{"formula": "Ca₇SiN₆", "sg": "Pbcn, orthorhombic", "xc": "HSE06", "calculated E_g [eV]": 2.88}
{"formula": "YInSe₂", "sg": "R3̄m, rhombohedral", "xc": "r2SCAN + SOC", "hole-band spin splitting [meV]": 0.00, "spin-splitting coefficient α_VB [eV Å]": 0.00, "spin splitting of the conduction band [meV]": 0.00, "conduction-band spin-splitting constant α [eV Å]": 0.00}
{"formula": "Cs3P2Cl9", "sg": "P-3m1", "xc": "r2SCAN+rVV10", "energy separation between the two highest valence bands [eV]": 1.47}
{"formula": "Ca₄PtZn", "sg": "C2/c, monoclinic", "xc": "r²SCAN", "remark": "elastically unstable", "C44 [GPa]": 9.0, "C55 [GPa]": 8.8, "C66 [GPa]": 0.9, "C15 [GPa]": 4.4, "C25 [GPa]": 1.1, "C35 [GPa]": -0.1}
{"formula": "Sr₂MgIn₃", "sg": "Cm, monoclinic", "xc": "r²SCAN", "imaginary part of the interband dielectric function at 3 eV": 12, "imaginary part of the interband dielectric function at 5 eV": 3.5}
{"formula": "Ba₃ZnPu₂O₉", "sg": "P3̄m1, trigonal", "xc": "r²SCAN", "absolute local spin moment on Pu including SOC [μ_B]": 2.57}
{"formula": "MgVRhIr", "sg": "F4̄3m, cubic", "xc": "r²SCAN", "imaginary part of the interband dielectric function at 0.5 eV": 75, "imaginary part of the interband dielectric function at 0.75 eV": 42, "imaginary part of the interband dielectric function at 1 eV": 42, "imaginary part of the interband dielectric function at 1.25 eV": 35, "imaginary part of the interband dielectric function at 1.5 eV": 34, "imaginary part of the interband dielectric function at 2 eV": 24}
{"formula": "CsCl-type thorium monoantimonide", "xc": "r2SCAN+rVV10", "optical dielectric constant (real part, 633 nm)": 16, "imaginary part of the dielectric function at 633 nm": 17}
{"formula": "RbNa2LiCl4", "sg": "Cmcm", "xc": "r2SCAN+rVV10 shifted to the HSE06 gap", "refractive index along the a axis at 589 nm": 1.61, "RI at 589 nm (along b)": 1.61, "RI at 589 nm (along c)": 1.60}
{"formula": "AgAl₃", "sg": "Pmmn, orthorhombic", "xc": "r²SCAN", "unscreened plasma frequency [eV]": 8.01, "rms Fermi velocity ⟨v_F²⟩^(1/2) [×10⁵ m/s]": 12.1, "λ × ρ_0 [×10⁻¹⁶ Ω m²]": 9.78, "minimum plasma energy ħω_p [eV]": 6.47, "maximum plasma frequency [eV]": 9.38, "ρλ product along the best axis [×10⁻¹⁶ Ω m²]": 7.39}
{"formula": "Rb₂MnFeH₆", "sg": "P3̄m1, trigonal", "xc": "r²SCAN", "Rb 4p orbital occupancy per atom": 6.0, "DOS-weighted average of E − E_VBM over occupied Rb 4p states [eV]": -11.92, "Mn 3d orbital occupancy per atom": 5.4, "DOS-weighted average of E − E_VBM over occupied Mn 3d states [eV]": -2.96, "Fe 3d orbital occupancy per atom": 7.1, "DOS-weighted average of E − E_VBM over occupied Fe 3d states [eV]": -0.98}
{"formula": "AgCrP₂Se₆", "sg": "C2, monoclinic", "xc": "r2SCAN+rVV10", "Weiss constant θ [K]": 78}
{"formula": "C₂₂H₃₀N₂O₁₂", "sg": "P1̄, triclinic", "xc": "r2SCAN+rVV10", "V/N [Å³ per atom]": 8.3}
{"formula": "C₅H₁₄AsNO₄", "sg": "P2₁, monoclinic", "xc": "r2SCAN+rVV10", "average Bader volume of C [Å^3]": 8.2, "average Bader volume of H [Å^3]": 5.3, "average Bader volume of As [Å^3]": 8.1, "average Bader volume of O [Å^3]": 17.8, "average Bader volume of N [Å^3]": 11.0}
{"formula": "PtCuSb₄", "sg": "P2₁/c, monoclinic", "xc": "r²SCAN", "ρλ along the worst axis [×10⁻¹⁶ Ω m²]": 21.0}
{"formula": "SnMoF6", "sg": "P-1", "xc": "HSE06", "maximum absolute site-projected moment within Mo spheres [μ_B]": 1.10}
{"formula": "RbLiLa₂O₄", "sg": "Cmcm, orthorhombic", "xc": "r²SCAN", "average Rb Bader charge [e]": 0.82, "average Li Bader charge [e]": 0.88, "average La Bader charge [e]": 2.04, "average O Bader charge [e]": -1.45}
{"formula": "Ca2IrGe2", "sg": "C2/m", "xc": "r²SCAN", "unscreened plasma frequency [eV]": 2.84, "rms Fermi velocity ⟨v_F²⟩^(1/2) [×10⁵ m/s]": 4.30, "λ × ρ_0 [×10⁻¹⁶ Ω m²]": 27.7, "minimum plasma energy ħω_p [eV]": 1.87, "maximum plasma frequency [eV]": 3.84, "ρλ product along the best axis [×10⁻¹⁶ Ω m²]": 15.5}
{"formula": "Ag₂GeF₆ (silver hexafluorogermanate)", "sg": "P2₁/c, monoclinic", "xc": "r²SCAN", "slope of E_g versus pressure [meV/GPa]": 151, "calculated derivative of the band gap with respect to ln V [eV]": -1.24, "calculated hydrostatic deformation potential of the lowest direct gap (dE/d ln V) [eV]": -1.34, "hydrostatic bulk modulus [GPa]": 8.3}
{"formula": "YAg₆F₁₂", "sg": "R3̄, rhombohedral", "xc": "r²SCAN", "unscreened plasma frequency [eV]": 0.28, "rms Fermi velocity ⟨v_F²⟩^(1/2) [×10⁵ m/s]": 0.51, "λ × ρ_0 [×10⁻¹⁶ Ω m²]": 348, "minimum plasma energy ħω_p [eV]": 0.24, "maximum plasma frequency [eV]": 0.29, "ρλ product along the best axis [×10⁻¹⁶ Ω m²]": 314}
{"formula": "Rb₃AuSe₂", "sg": "R3̄c, rhombohedral", "xc": "r²SCAN", "E_g (r2SCAN, no SOC) [eV]": 2.44}
{"formula": "FeSn₂O₂Cl₂", "sg": "C2/m, monoclinic", "xc": "r2SCAN+U+rVV10", "absolute local spin moment on Fe including SOC [μ_B]": 3.37}
{"formula": "BaEr2Si3O10", "sg": "P21/m", "xc": "r²SCAN", "formation energy per atom [eV per atom]": -3.47}
{"formula": "Y₃Ga₃Si", "sg": "Imm2, orthorhombic", "xc": "r²SCAN", "ρλ along the worst axis [×10⁻¹⁶ Ω m²]": 30.0, "current spin polarization [%]": 32}